* (110)-oriented silicon with hydrogen surface termination outside the reaction site, band of the Si-H stretch of SiH3 bonded to Si (one mode per cell) at the reacting site before the step SiH3* → SiH* + H2(g) (at two bonded surface atoms (Si-SiH3 and Si-H)), 1.3 nm² supercell: r²SCAN+rVV10 (remark: not checked against measurements; this method's intensities are noisy on Si and Ge, and weak ones by twofold or more) infrared intensity (per cell, field normal to the surface) 0.3 km/mol
* α-cristobalite SiO2(101) with 4.9 single silanols per nm², band of the antisymmetric C-H stretch of CH2 bonded to C and Si (mixed with the antisymmetric C-H stretch of CH2 bonded to two C; one mode per cell) at the reacting site after the step O-H* + Si(nPr)(OMe)3 → O-Si(nPr)(OMe)2* + MeOH, 1.6 nm² cell: DFT (PBEsol) (remark: not checked against measurements; the product may have lower forms) infrared intensity (per cell, field normal to the surface) 0.0 km/mol
* (110)-oriented germanium with hydrogen surface termination outside the reaction site, band of the symmetric Ge-H stretch of GeH3 bonded to Ge (one mode per cell) at the reacting site after the step GeH4(g) → GeH3* + H* (at two bonded surface atoms (bare Ge and bare Ge)), 1.4 nm² supercell: rev-vdW-DF2 (remark: not checked against measurements; the product may have lower forms) infrared intensity (per cell, field normal to the surface) 46 km/mol
* (0001) surface of β-Si3N4 bearing 6.0 NH2 and 6.0 NH per square nanometer, band of the symmetric N-H stretch of weakly hydrogen-bonded NH2 bonded to Si (2 modes per cell) at the reacting site after the step N-MoF5* + N2H4 → N-MoF4(NHNH2)* + HF (earlier: MoF6 binds at N-H and loses F as HF; one surface proton had also moved), 1.5 nm² supercell: DFT (PBEsol) (remark: not checked against measurements; the product may have lower forms) infrared intensity (per cell, field normal to the surface) 0.5 km/mol